Simulation summary

orthorhombic iron distannide [No. 69], +2% uniaxial strain parallel to [001]
functional: DFT-PBE
longest Sn–X distance (X = first-shell neighbor): 3.467 Å
mean transverse strain ε_trans: -0.374 %

molybdenum
functional: DFT-PBEsol
average DOS within approximately ±0.2 eV of the Fermi level: 0.618 states/eV per atom
Fermi velocity averaged over the Fermi surface: 8.010 10⁵ m/s

GaAl2BAs4 [Cm], +0.8% uniaxial strain along [100]
functional: DFT-r2SCAN
longest As–X distance (X = first-shell neighbor): 2.503 Å
mean transverse strain ε_trans: -0.190 %

rhombohedral MnAl₃O₆ [No. 146]
functional: DFT-PBEsol
D(EF): 0.535 states/eV per atom
spin polarization P close to the Fermi level: 100 %
highest spin magnetic moment among all atomic sites: 3.234 μB

BiSbS3, sheet, +2.4% biaxial strain in its plane
functional: DFT-PBEsol
conduction band minimum below the vacuum level: 5.3 eV

trigonal Ga₆N₃P₂As [No. 156]
functional: DFT-r2SCAN
atomic volume: 16 Å³ per atom

monoclinic Ge₃Si₃N₈ [No. 6], (010) plane strained biaxially by -1%
functional: PET-OMat-S (machine-learned potential)
atomic volume: 11 Å³ per atom

tetragonal hafnium titanate [No. 119], (001) plane strained biaxially by +1.2%
functional: DFT-PBEsol
conduction-band effective mass: 0.74 mₑ